First-principles data

formula & symmetry & case & theory & formation energy [eV] \\
\hline
La3RhAl3Ge2 & P31m & neutral La vacancy, 27-atom cell, from the pure elements & r2SCAN & 3.40 \\